r2SCAN+rVV10, quasi-harmonic to first order gives SbSiTe3 (#148) an α_V/3 at 300 K (r2SCAN) of 11.9 ×10⁻⁶ K⁻¹, a linear thermal expansivity α averaged from 300 K to 1000 K using the r2SCAN meta-GGA of 12.1 ×10⁻⁶ K⁻¹, a r2SCAN Grüneisen parameter γ at 300 K of 0.63, a r2SCAN thermal pressure coefficient at 300 K of 0.76 MPa/K, a r2SCAN a-axis CTE at 300 K of 10.1 ×10⁻⁶ K⁻¹ and a linear thermal expansion coefficient along the b axis at 300 K (r2SCAN) of 10.1 ×10⁻⁶ K⁻¹.